formula; space group; theory; remark; enthalpy of formation [eV per atom]
Li₃TaO₄ (lithium tantalum oxide); #12; DFT (LDA); -; -2.78
Ag-Cu-In compound AgCuIn; #107; optB86b-vdW; -; 0.05
Al5 As1 P2 Sb2; #119; DFT (LDA); -; -0.34
Rb₃YI₆ (rubidium yttrium iodide); #148; DFT-r2SCAN; -; -1.85
CsAcTe₂ (cesium actinium telluride); #194; PET-MAD-S 1.6 (machine-learned potential); -; -1.75
AgCuIn₂S₄ (silver copper indium sulfide); #121; DFT-HSE06; doubtful: it includes the strain energy of another functional's geometry; -0.59
RbLiZn3O4; Cm; DFT (LDA); doubtful: it includes the strain energy of another functional's geometry; -1.77
Ir-Cu-Al compound IrCuAl₄; #166; optB86b-vdW; -; -0.45
Ti-Mn-Ir-Sn compound TiMnIrSn; #216; DFT (LDA); -; -0.42
Sc-Mg compound ScMg₃; #194; DFT-r2SCAN; -; -0.04
Cd1 Hg2 In3 Sb3 Se3; #8; MACE-MPA-0 (machine-learned potential); -; -0.26
Ti₂Te (titanium telluride); #194; optB88-vdW; -; -0.25
CuAlI₄ (copper aluminum iodide); #82; N12; -; -0.50
ScPt5P; P4/mmm; DFT-PBEsol; -; -0.88
Hg1 Se1 Sn1 Te1; #8; DFT-r2SCAN; -; -0.19
LaYPtPd; F-43m; DFT-r2SCAN; -; -1.01
Cd2HgMgTe4; Pmm2; DFT-r2SCAN; -; -0.59
InAl3SbAs3; Pm; DFT (LDA); doubtful: it includes the strain energy of another functional's geometry; -0.33
Ir2AgAuSn8; I4/mmm; optB88-vdW; -; -0.14
TlTaF6; R-3; DFT-PBEsol; -; -2.95
Ge2 Si3 Sn3; #8; DFT (LDA); -; 0.11
WRh4; I4/m; rMS-RPBEl; -; -0.16
HfTaNiSi₃ (hafnium tantalum nickel silicide); #38; DFT-HSE06; -; -0.47
LaMgZn2Al2; P-3m1; DFT-HSE06; doubtful: it includes the strain energy of another functional's geometry; -0.35